Si, V$_\text{Si}$-Sb$_\text{Si}$, charge -2, spin 1/2, about D3d symmetry, nucleus: Si with 4 Si at 2.35 to 2.36 Å, 3.92 Å from the atom with the most spin, mean of 12 alike by HSE (remark: probably depends on the cell's size; sensitive to the k-mesh; rough, as it's sensitive to the k-mesh; the isotropic part lacks core polarization) => Fermi-contact hyperfine coupling a for silicon-29 -6.82 MHz, ²⁹Si anisotropic HFCC A$_{aniso}$ (A∥ = A$_{iso}$ + 2A_aniso) -0.42 MHz
3C-SiC, C$_\text{i}$, 3C polytype, charge 0, spin 1, about D2d symmetry, nucleus: Si with 4 C at 1.88 to 1.90 Å, 3.46 Å from the atom with the most spin, mean of 8 alike by HSE (remark: the isotropic part lacks core polarization) => Fermi-contact hyperfine coupling a for silicon-29 -1.38 MHz, ²⁹Si anisotropic HFCC A$_{aniso}$ (A∥ = A$_{iso}$ + 2A_aniso) -0.32 MHz
β-Si3N4 (P63/m), Ge on Si's site, charge -1, spin 1/2, about Cs symmetry, nucleus: Si with 4 N at 1.65 to 1.74 Å, 3.03 Å from the atom with the most spin, mean of 2 alike by HSE (remark: this charge is never the stable one; the isotropic part lacks core polarization) => Fermi-contact hyperfine coupling a for silicon-29 -40.2 MHz, ²⁹Si anisotropic HFCC A$_{aniso}$ (A∥ = A$_{iso}$ + 2A_aniso) -4.42 MHz
low quartz (SiO$_{2}$), Fe$_\text{Si}$, charge -2, spin 2, about C2 symmetry, nucleus: Si with 4 O at 1.56 to 1.65 Å, 3.11 Å from the atom with the most spin, mean of 2 alike by HSE (remark: the isotropic part lacks core polarization) => Fermi-contact hyperfine coupling a for silicon-29 -4.19 MHz, ²⁹Si anisotropic HFCC A$_{aniso}$ (A∥ = A$_{iso}$ + 2A_aniso) -0.53 MHz